zircon-type O4SiZr, Ti in an interstitial position by r²SCAN (remark: the spin is unsure; a lower state may be missing) -> local moment on the Ti atom (charge +2, in its PAW sphere) 1.29 μB, local moment on the Ti atom (charge -1, in its PAW sphere) 0.65 μB, local moment on the Ti atom (charge -2, in its PAW sphere) 1.05 μB